Computed values

When Mo(s) formation from Mo(C6H6)(CO)3(g) and 6 HCOOH(g) with 15 CO(g) and 9 H2(g) as by-products is calculated with CCSD(T) with measured sublimation enthalpies, the enthalpy change of the reaction at 298 K is 9.35 eV. When the reaction 4 Ir(C2H4)2Cp(g) + 7 SiH2Cl2(g) → Ir4Si5(s) + 4 CpH(g) + 2 SiCl2(g) + 8 C2H4(g) + 10 HCl(g) is calculated with ωB97M(2) with measured sublimation enthalpies and rev-vdW-DF2's formation energy of the solid (remark: the same calculation in ωB97M-V missed its lab check), the enthalpy change of the reaction at 298 K is 7.71 eV. When the reaction Ni(PF3)4(g) + 1/2 [AlI3]2(g) + 3/2 H2(g) → NiAl(s) + 4 PF3(g) + 3 HI(g) is calculated with ωB97M(2) with measured sublimation enthalpies and rev-vdW-DF2's formation energy of the solid (remark: the same calculation in ωB97M-V missed its lab check), the enthalpy change of the reaction at 298 K is 5.84 eV. When the reaction 2 Rh(CH2CHCH2)3(g) + 9 AlH3(N(CH3)3)(g) → Rh2Al9(s) + 9 N(CH3)3(g) + 9 C2H4(g) + 21/2 H2(g) is calculated with ωB97M(2) with measured sublimation enthalpies and rev-vdW-DF2's formation energy of the solid (remark: the same calculation in ωB97M-V missed its lab check), the enthalpy change of the reaction at 298 K is -3.56 eV. When the reaction Ir(acac)(CO)2(g) + 1/2 BH3(g) → Ir(s) + 1/2 BH2OC(CH3)(CHC(CH3)(O))(g) + 2 CHCOH(g) + 1/2 CO2(g) (acac: acetylacetonate) is calculated with ωB97M-V with measured sublimation enthalpies (remark: this method missed its lab check), the enthalpy change of the reaction at 298 K is 3.80 eV. We ran ωB97M-V with measured sublimation enthalpies on the reaction Rh(hfac)(CO)2(g) + 7/4 O2(g) → Rh(s) + 5/2 CF2O(g) + 1/2 CO2(g) + 4 CO(g) + HF(g) (hfac: hexafluoroacetylacetonate) (remark: this method missed its lab check) and found that its enthalpy change of the reaction at 298 K is -5.92 eV. We ran ωB97M(2) with measured sublimation enthalpies and rev-vdW-DF2's formation energy of the solid on the net deposition reaction W(CO)6 (g) + 2 SiH4 (g) -> WSi2 (s) + 6 CO (g) + 4 H2 (g) (remark: the same calculation in ωB97M-V missed its lab check) and found that its enthalpy change of the reaction at 298 K is 2.09 eV. We ran ωB97M-V with measured sublimation enthalpies and rev-vdW-DF2's formation energy of the solid on the reaction Sc(acac)3(g) + 6 Al(CH3)3(g) → Al3Sc(s) + 3 Al(acac)(CH3)2(g) + 4 CH3CCH(g) + 10 H2(g) (acac: acetylacetonate) (remark: this method missed its lab check) and found that its enthalpy change of the reaction at 298 K is 8.87 eV.